DFT results

compound; symmetry; theory; remark; result
Cd3S2Se; P6_3mc; DFT (r2SCAN); -; atomic volume 26.6 Å³/atom
C8H7NS2; P2_1; r2SCAN+D3(BJ); doubtful; harmonic mean of the directional hole effective masses 3.886 m_e